Simulation summary

When LiCu2Bi8Sb [P3m1] is calculated with HSE06, intrinsic part, bands filled at 300 K, the spin Hall conductivity in HSE06 is 692 ħ/e S/cm and the spin Hall conductivity in HSE06 with the spin along its own flow is 113 ħ/e S/cm.

We ran HSE06, intrinsic part, bands filled at 300 K on Bi<sub>3</sub>Rh [Im-3, #204] and found that its spin Hall conductivity in HSE06 is 127 ħ/e S/cm and its spin Hall conductivity in HSE06 with the spin along its own flow is 28 ħ/e S/cm.

When Bi<sub>3</sub>Pt<sub>2</sub>Sb [R-3, #148] is calculated with HSE06, intrinsic part, bands filled at 300 K, the spin Hall conductivity in HSE06 is 379 ħ/e S/cm and the spin Hall conductivity in HSE06 with the spin along its own flow is 169 ħ/e S/cm.

We ran HSE06, intrinsic part, bands filled at 300 K on SnBiTe [P-3m1, #164] and found that its spin Hall conductivity in HSE06 is 634 ħ/e S/cm and its spin Hall conductivity in HSE06 with the spin along its own flow is 164 ħ/e S/cm.

We ran HSE06, intrinsic part, bands filled at 300 K on AuMgSb [F-43m, #216] and found that its spin Hall conductivity in HSE06 is 173 ħ/e S/cm and its spin Hall conductivity in HSE06 with the spin along its own flow is 0 ħ/e S/cm.

We ran HSE06, intrinsic part, bands filled at 300 K on AgBi5Te2 [R3m] and found that its spin Hall conductivity in HSE06 is 439 ħ/e S/cm and its spin Hall conductivity in HSE06 with the spin along its own flow is 123 ħ/e S/cm.

We ran HSE06, intrinsic part, bands filled at 300 K on SnCu<sub>3</sub>PdLu [R3m, #160] and found that its spin Hall conductivity in HSE06 is 16 ħ/e S/cm and its spin Hall conductivity in HSE06 with the spin along its own flow is 54 ħ/e S/cm.

We ran HSE06, intrinsic part, bands filled at 300 K on Mo<sub>3</sub>Bi<sub>2</sub>Te<sub>3</sub> [C2/m, #12] and found that its spin Hall conductivity in HSE06 is 107 ħ/e S/cm and its spin Hall conductivity in HSE06 with the spin along its own flow is 139 ħ/e S/cm.

We ran HSE06, intrinsic part, bands filled at 300 K on Bi<sub>6</sub>PoTe<sub>2</sub> [P-3m1, #164] and found that its spin Hall conductivity in HSE06 is 70 ħ/e S/cm and its spin Hall conductivity in HSE06 with the spin along its own flow is 273 ħ/e S/cm.

When Sc2BiTe [P-6m2] is calculated with HSE06, intrinsic part, bands filled at 300 K, the spin Hall conductivity in HSE06 is -114 ħ/e S/cm and the spin Hall conductivity in HSE06 with the spin along its own flow is 81 ħ/e S/cm.

We ran HSE06, intrinsic part, bands filled at 300 K on Mo<sub>3</sub>Sb<sub>2</sub>Te<sub>3</sub> [C2/m, #12] and found that its spin Hall conductivity in HSE06 is -7 ħ/e S/cm and its spin Hall conductivity in HSE06 with the spin along its own flow is 20 ħ/e S/cm.

When Bi<sub>5</sub>Pt<sub>4</sub>MgLu<sub>4</sub>Li [P3m1, #156] is calculated with HSE06, intrinsic part, bands filled at 300 K, the spin Hall conductivity in HSE06 is 99 ħ/e S/cm and the spin Hall conductivity in HSE06 with the spin along its own flow is 102 ħ/e S/cm.

When Bi<sub>4</sub>Te [P-3m1, #164] is calculated with HSE06, intrinsic part, bands filled at 300 K, the spin Hall conductivity in HSE06 is 810 ħ/e S/cm and the spin Hall conductivity in HSE06 with the spin along its own flow is 192 ħ/e S/cm.

When pilsenite (Bi<sub>4</sub>Te<sub>3</sub>) [R-3m, #166] is calculated with HSE06, intrinsic part, bands filled at 300 K, the spin Hall conductivity in HSE06 is 510 ħ/e S/cm and the spin Hall conductivity in HSE06 with the spin along its own flow is 235 ħ/e S/cm.

When Bi2Sb2Te3 [R-3m] is calculated with HSE06, intrinsic part, bands filled at 300 K, the spin Hall conductivity in HSE06 is 418 ħ/e S/cm and the spin Hall conductivity in HSE06 with the spin along its own flow is 206 ħ/e S/cm.

We ran HSE06, intrinsic part, bands filled at 300 K on BiPtSb [P2<sub>1</sub>3, #198] and found that its spin Hall conductivity in HSE06 is 120 ħ/e S/cm and its spin Hall conductivity in HSE06 with the spin along its own flow is 29 ħ/e S/cm.